{"formula": "SrCa2Ga2", "sg": "I4/mmm", "xc": "LDA", "remark": "doubtful: it includes the strain energy of another functional's geometry", "enthalpy of formation [eV per atom]": -0.30}
{"formula": "Pb4SnSeTe4", "sg": "R-3m", "xc": "SOGGA", "remark": "doubtful: it includes the strain energy of another functional's geometry", "enthalpy of formation [eV per atom]": -0.35}